Computed values

compound	case	theory	remark	result
hydroxylated α-cristobalite SiO2(101) (single silanols, 4.9 OH/nm²)	C atom (in C5H13OSi; bonded to 3 H and Si; one of 2 alike) of the adsorbed product of the step O-SiMe2(NMe2)* + iPrOH → O-SiMe2(OiPr)* + HNMe2 (earlier: SiMe2(NMe2)2 binds at O-H and loses NMe2 as HNMe2), areal coverage of 0.61 per square nanometer	HSE06 ΔSCF on r2SCAN+rVV10 geometries	not checked against measurements; the product may have lower forms	core-level C 1s binding-energy shift (relative to C bonded to 3 H and Si in gaseous SiMe2(NMe2)2) 0.56 eV
Ru(0001) (clean surface)	C atom (in C8H8O2Ru; bonded to O and Ru, and to 3 Ru of the surface; one of 2 alike) of reacted tricarbonyl(1,3-cyclohexadiene)ruthenium (split into C8H8O2Ru (on Ru) and CO (on Ru)), areal coverage of 0.99 per square nanometer	PBEsol ΔSCF on r2SCAN+rVV10 geometries	not checked against measurements; other products may be lower	core-level C 1s binding-energy shift (relative to C bonded to O and Ru in gaseous Ru(chd)(CO)3, after adding the adsorbate-free surface's work function) -2.41 eV